Within B3LYP-D4/C-PCM, the fourth intermediate in the aqueous oxidation of the Si-Si bond of SiF3-SiF3 (a cluster model of silicon) by H2O2 (3 further explicit waters, etchant at 1 mol/L, multistep oxidation; at this point: adduct) is found to have an interatomic distance r(Si-Si) for the bond to the departing group of 2.368 Å. Within CCSD(T)//ωB97X-D3(BJ), the gas-phase dissociative ionization e⁻ + Ta(vinyl)F4 → Ta(vinyl)F3 + F⁺ + 2 e⁻ (remark: not checked against measurements) is found to have a 0 K thermochemical threshold energy of 23.45 eV. Within DD-PBE0 on HSE06 geometries, the (V_P–Mg_Ga) defect complex in zinc-blende gallium phosphide (No. 216) (charge -1, spin 1/2, about Cs symmetry, nucleus: Ga with 4 P at 2.35 to 2.36 Å, 3.95 Å from the atom with the most spin, mean of 2 alike) is found to have a site spin magnetisation (Voronoi-cell integration) of 0.025 electrons. Within harmonic transition-state theory on RPBE//rev-vdW-DF2, HfNBr3* dissociation to HfNBr2* + Br* on the HfN(100) surface exposing both Hf and N is found to have a log10 of the forward rate constant in s⁻¹ at 200 °C of 8.3, a log10 of the forward rate constant in s⁻¹ at 300 °C of 9.0, a log10 of the forward rate constant in s⁻¹ at 400 °C of 9.6 and a log₁₀(k_−1/s⁻¹), reverse step, per site with θ = 1 for each reacting adsorbate, T = 300 °C of 9.0. Within optB86b-vdW on r²SCAN geometries, Fe diffusing by the vacancy mechanism in V2N (divanadium nitride) (No. 162) (occupying the V lattice site, associated with a missing V atom) (remark: not checked against measurements) is found to have an E_b(solute–vacancy), with E_b > 0 for attraction of 0.38 eV. An N atom (in H3N2; bonded to H and N, and to 2 W of the surface) of the adsorbed product of the step N2H4 → NHNH2* + H* (N2H4 dissociates at a bond to H) on W(110) surface with a 1/2 ML (2×1) oxygen overlayer in threefold sites (adsorbed at a surface density of 0.88 × 10¹⁴ per cm²) was studied in PBEsol ΔSCF on r²SCAN+rVV10 geometries (remark: not checked against measurements; the product may have lower forms), where its N 1s binding energy shift with respect to N bound to 2 H and another N in gaseous N2H4 (adsorbate-free surface's work function added) equals -1.18 eV. Within PBEsol, the perovskite polymorph of KNbO3 ((110) epilayer, biaxial strain 0%, SG R3m, pseudocubic a ≤ b, single domain, T = 0 K, const. strain) (remark: the same calculation in r2SCAN+rVV10 missed its lab check; the cell is polar, so this may be a frozen ferroelectric's response; one mode may be slightly unstable) is found to have a mean static relative permittivity of 44.6, a static relative permittivity along the film normal of 37.1, a static dielectric tensor component ε_aa of 44.3, a static dielectric constant along b of 44.3 and a static ε_r along c of 45.1. Within PBEsol on r²SCAN geometries, an interstitial gallium impurity in amorphous hydrogenated silicon-rich nitride (SiN:H, 13% H) (averaged over the lowest-energy site in each cell) (remark: not checked against measurements; the glass is a bond-switching model; charge or spin leaves the guest in some cells; a charge between them is left out, as it didn't stay on the guest; inside a band) is found to have a transition level (1+/3+) above E_v of -0.59 eV. Within HSE06 on r²SCAN geometries, an O atom (neighbours Ga at 1.83 Å (which has 3 O), Ga at 1.85 Å (4 O), Ga at 1.87 Å (5 O); 2.45 Å from the defect) at interstitial H (charge -1; as H on metal; nearest metals Ga at 1.6 Å, Ga at 2.3 Å, Ga at 2.5 Å, Ga at 2.7 Å and Ga at 3.0 Å) in a-In–Ga–Zn–O with cation ratio In:Ga:Zn = 2:3:1 (remark: such values missed their lab check; a learned potential made the glass; usually not the lowest form at this charge) is found to have a ¹⁷O C_Q of 4.81 MHz and an asymmetry parameter η of the electric field gradient tensor of 0.51. Within ωB97M-V//r²SCAN+rVV10, the NH2/InAs(110) adsorption system with a bare substrate (undissociated, 0.64 molecules/nm²) (remark: the same calculation in r2SCAN+rVV10 missed its lab check) is found to have an E_ad (negative values indicate attraction to the surface) of -1.46 eV. The reaction O-AlMeCl* + N2O → O-AlCl(OMe)* + N2 (oxidant's insertion; following O-H* + AlMe2Cl → O-AlMeCl* + CH4; the grafted Al is bonded to one O and one OH of the surface) on α-cristobalite SiO2(101) with 4.9 single silanols per nm² (1.63 nm² cell) was studied in HSE06-D3(BJ)//r²SCAN+rVV10, where its vacuum-aligned lowest empty level of the slab after reaction and purge of any gaseous product equals -1.52 eV. Tantalum atoms randomly occupying aluminum lattice sites in CuAl2 (copper dialuminide) (No. 140) (Al-site fraction 9%, overall site fraction 6.2/100) was studied in PBEsol, where its density equals 5.58 g cm⁻³ and its (V − V_perfect)/V_perfect at equal number of lattice sites (uncertainty ≥ 0.5 pp) equals 0.1 %.